Simulation summary

According to MACE-MPA-0 (machine-learned potential), half-Heusler HfPtGe (space group F-43m) (+2% biaxial strain in the (110) plane, other dimensions held) has an energy relative to the unstrained cell of 16.63 meV/atom and a mean in-plane stress, positive in tension of 6.438 GPa.
According to EAM (force field), Ag (+0.75% biaxial strain in the (001) plane) has an energy relative to the unstrained cell of 0.436 meV/atom and a mean in-plane stress, positive in tension of 0.527 GPa.
At the PET-OMAD-S (machine-learned potential) level, Li3In2 (space group R-3m) (+4.5% shear strain between [1-100] and [0001]) shows an energy relative to the unstrained cell of 2.313 meV/atom and a shear stress of 0.911 GPa.
According to TPSS, SiSn (space group P-6m2) (-0.8% biaxial strain in the (0001) plane) has an energy relative to the unstrained cell of 1.593 meV/atom and a mean in-plane stress, positive in tension of -1.166 GPa.
According to PBEsol, half-Heusler LiAlSi (+1% biaxial strain in the (110) plane) has an energy relative to the unstrained cell of 1.564 meV/atom and a mean in-plane stress, positive in tension of 1.476 GPa.
At the PET-MAD-S 1.6 (machine-learned potential) level, CrB-type NiB (+3% biaxial strain in the (001) plane) shows an energy relative to the unstrained cell of 18.78 meV/atom and a mean in-plane stress, positive in tension of 12.22 GPa.
At the PET-OMat-S (machine-learned potential) level, rock-salt HfC (space group Fm-3m) (-1% biaxial strain in the (110) plane) shows an energy relative to the unstrained cell of 3.996 meV/atom and a mean in-plane stress, positive in tension of -5.188 GPa.
According to PBEsol, inverse perovskite LiBaF3 (+2% uniaxial strain along [001]) has an energy relative to the unstrained cell of 1.453 meV/atom and a uniaxial stress, positive in tension of 2.217 GPa.
At the PW91 level, hexagonal ZnS (+1% uniaxial strain along [0001]) shows an energy relative to the unstrained cell of 0.698 meV/atom and a uniaxial stress, positive in tension of 1.122 GPa.
According to WC, hexagonal diamond Si (space group P63/mmc) (+3% biaxial strain in the (10-10) plane) has an energy relative to the unstrained cell of 22.81 meV/atom and a mean in-plane stress, positive in tension of 5.716 GPa.
At the r2SCAN level, CuAu-ordered Ga2PAs (space group P-4m2) (+1.5% biaxial strain in the (001) plane) shows an energy relative to the unstrained cell of 4.025 meV/atom and a mean in-plane stress, positive in tension of 1.956 GPa.
At the r2SCAN level, antifluorite Na2Te (-3% uniaxial strain along [001], other dimensions held) shows an energy relative to the unstrained cell of 3.532 meV/atom and a uniaxial stress, positive in tension of -0.888 GPa.
According to r2SCAN, zinc-blende BP (space group F-43m) (+3% biaxial strain in the (001) plane, other dimensions held) has an energy relative to the unstrained cell of 26.59 meV/atom and a mean in-plane stress, positive in tension of 11.61 GPa.
According to LDA, LaAuGe (space group P63mc) (-1.5% biaxial strain in the (0001) plane) has an energy relative to the unstrained cell of 5.528 meV/atom and a mean in-plane stress, positive in tension of -2.503 GPa.
At the GFN1-xTB (tight binding) level, β-Sn (space group I41/amd) (+1% biaxial strain in the (001) plane) shows an energy relative to the unstrained cell of 3.492 meV/atom and a mean in-plane stress, positive in tension of 2.523 GPa.
At the PBEsol level, cubic Mg2Si (-0.75% biaxial strain in the (001) plane) shows an energy relative to the unstrained cell of 1.000 meV/atom and a mean in-plane stress, positive in tension of -1.036 GPa.